Relaxed structures from a DFT study of a free-standing 1.16 nm thick (0001) film of Ti (P63/mmc); 5 atomic layers

They can include metastable forms, forms that only their symmetry keeps from distorting, and reference structures, such as a clean host or a free molecule. Many lattices were held, and may come from another functional.

A film (5 Ti atoms), relaxed in PBEsol:
5
Lattice="2.9357 0 0 1.4679 2.5424 0 0 0 24.3" pbc="T T F"
Ti 1.468 0.847 7.713
Ti 2.936 1.695 9.826
Ti 1.468 0.847 12.15
Ti 2.936 1.695 14.474
Ti 1.468 0.847 16.587

A film (5 Ti atoms), relaxed in r2SCAN:
5
Lattice="2.9357 0 0 1.4679 2.5424 0 0 0 24.3" pbc="T T F"
Ti 1.468 0.847 7.575
Ti 2.936 1.695 9.772
Ti 1.468 0.847 12.15
Ti 2.936 1.695 14.528
Ti 1.468 0.847 16.725
